DFT results

a 2-atom Ir cluster on TiN(111), with a full layer of F in the places of the next N, lowest form found, including any reaction with the surface / RPBE (remark: the same calculation in r2SCAN+rVV10 missed its lab check; it reacts with the surface, and a lower structure may well be missing; an idealized termination) / binding energy per atom against isolated adatoms (positive if bound): 0.14 eV / energy per atom relative to the bulk metal: 2.32 eV / binding energy per atom against free atoms (positive if bound): 4.21 eV
Ta_3/ML-MoS2 (ML = monolayer), lowest-energy geometry found, no chemical reaction with the support / r2SCAN+rVV10 (remark: this method missed its lab check; rests on an intact structure that is metastable against reacting with the surface) / binding energy per atom against isolated adatoms (positive if bound): 2.04 eV / energy per atom relative to the bulk metal: 3.19 eV / binding energy per atom against free atoms (positive if bound): 5.12 eV